gold monosulfide [C2/m, monoclinic]
functional: r²SCAN+rVV10
remark: without LO-TO splitting
highest Γ-point phonon frequency: 355 cm⁻¹